chalcopyrite copper indium diselenide(110) (space group I-42d), 8.3 Å thick film; DFT-PBE; surface energy 0.3 J/m2
TaMoS4 (space group Pmmn); DFT (LDA); lowest optical phonon at the zone centre (negative if imaginary) 27.33 cm⁻¹
NbTaV2O8 (space group Pm); SevenNet-0 (machine-learned potential); volume 12 Å³/atom
Ga4Al3Sb7 (space group Cm), As substitutional on Sb (site 1 of 7), on 1 of 21 sublattice sites; DFT-PBEsol; substitution energy -0.5 eV
MgCdZn4O6 (space group Cm); DFT-PBE; electron effective mass 0.16 m_e
FeCoB2 (space group Pmn21), Al substitutional on Fe, 12.5% Al doping; DFT-PBEsol; density of states within about 0.4 eV of the Fermi level 0.561 states/eV per atom; spin polarisation near the Fermi level -24.44 %; net spin moment of the cell 3 μB; largest spin moment on one atom 1.014 μB
ordered KIn0.5Al0.5 (space group I-4m2); PET-MAD-S 1.6 (machine-learned potential); volume 30 Å³/atom
PbGe2Si9C12 (space group P3m1); PW91 (remark: doubtful: it includes the strain energy of another functional's geometry); formation energy 0.0 eV/atom
Al (aluminum), slab model of the (0001) surface, roughly 12 Å in thickness, outermost Al sites occupied by Ni; WC; theoretical band gap 0.0 eV
SrGaAlTe4 (space group I222), La substitutional on Sr, on 1 of 4 sublattice sites; DFT-PBE; substitution energy 0.4 eV
ordered PtS0.5Se1.5 (space group Pm); r²SCAN+rVV10 (remark: doubtful: the average over energy may be far from the value at the Fermi level itself, and can even change the other way); density of states within about 0.4 eV of the Fermi level 0.158 states/eV per atom
SnGe2SeTe2 (space group P3m1), neutral Te antisite on the Ge site (next to 6 Te), 24-atom simulation cell, with respect to the elemental phases; DFT-r2SCAN (remark: doubtful: it includes the strain energy of another functional's geometry); formation energy 1.5 eV